Calculated properties

* L12 Ni<sub>3</sub>Fe, neutral nickel antisite on the iron site (Ni<sub>Fe</sub>), 32-atom supercell: GGA-PBEsol DOS within ~0.4 eV of E<sub>F</sub> 0.963 states/eV per atom, spin polarization ratio near the Fermi energy -57.31 %, total magnetic moment per cell 34.97 μ_B, maximum site-projected spin moment 2.849 μ_B
* tetragonal WSi2 in I4/mmm, As substituting for Si, 10% As: GGA-PBEsol DOS within ~0.4 eV of E<sub>F</sub> 0.206 states/eV per atom
* LiZrNbCu in No. 25, neutral niobium antisite on the lithium site (Nb<sub>Li</sub>) (next to 2 Cu, 2 Li, 6 Nb and 1 Zr), 32-atom supercell: r2SCAN meta-GGA DOS within ~0.4 eV of E<sub>F</sub> 0.791 states/eV per atom
* rock-salt LuSe, zirconium substituting for lutetium (Zr<sub>Lu</sub>), on 1 of 16 sublattice sites: GGA-PBEsol DOS within ~0.4 eV of E<sub>F</sub> 0.516 states/eV per atom
* Cu2As in P4/nmm, neutral As vacancy, 24-atom cell: GGA-PBEsol DOS within ~0.4 eV of E<sub>F</sub> 0.321 states/eV per atom
* NiCuAl<sub>2</sub> in No. 123, platinum substituting for nickel (Pt<sub>Ni</sub>), 12.5% Pt substitution: GGA-PBEsol DOS within ~0.4 eV of E<sub>F</sub> 0.241 states/eV per atom
* hexagonal VWS4 in P-6m2: vdW-DF-cx DOS within ~0.4 eV of E<sub>F</sub> 0.322 states/eV per atom, spin polarization ratio near the Fermi energy -15.23 %, maximum site-projected spin moment 0.645 μ_B
* Th<sub>2</sub>SbN<sub>2</sub> in No. 139, neutral vacant antimony site (Va<sub>Sb</sub>), (001)-oriented, in-plane biaxial strain of -2%, supercell size 25 atoms: GGA-PBEsol DOS within ~0.4 eV of E<sub>F</sub> 0.223 states/eV per atom
* TiRu<sub>3</sub>O<sub>8</sub> in No. 148, neutral interstitial hydrogen (H<sub>i</sub>), 24-atom supercell: PBEsol+U DOS within ~0.4 eV of E<sub>F</sub> 0.610 states/eV per atom
* C15 HfZn<sub>2</sub>, zirconium substituting for hafnium (Zr<sub>Hf</sub>), on 1 of 8 sublattice sites: r2SCAN meta-GGA DOS within ~0.4 eV of E<sub>F</sub> 0.900 states/eV per atom
* In3Te4 in R-3m, P substituting for Te (3-fold site), 1 in 16: r2SCAN meta-GGA (remark: doubtful: the average over energy may be far from the value at the Fermi level itself, and can even change the other way) DOS within ~0.4 eV of E<sub>F</sub> 0.206 states/eV per atom
* Li7Pb2 in Cmmm: GGA-PBE DOS within ~0.4 eV of E<sub>F</sub> 0.204 states/eV per atom
* MoSi<sub>3</sub>C<sub>4</sub> in No. 8, neutral carbon antisite on the silicon site (C<sub>Si</sub>) (site 5 of 6), 32-atom supercell: DFT-LDA DOS within ~0.4 eV of E<sub>F</sub> 0.235 states/eV per atom
* ScGaAl<sub>2</sub>As<sub>4</sub> in No. 139, carbon substituting for arsenic (C<sub>As</sub>) (next to 2 Al, 2 Ga and 2 Sc), on 1 of 16 sublattice sites: GGA-PBEsol DOS within ~0.4 eV of E<sub>F</sub> 0.364 states/eV per atom
* CoPtNi<sub>2</sub>Si<sub>4</sub> in No. 6: DFT-LDA DOS within ~0.4 eV of E<sub>F</sub> 0.296 states/eV per atom
* Zr<sub>6</sub>CN<sub>3</sub> in No. 146, neutral vacant nitrogen site (Va<sub>N</sub>) (site 1 of 3), 30-atom supercell: GGA-PBE DOS within ~0.4 eV of E<sub>F</sub> 0.590 states/eV per atom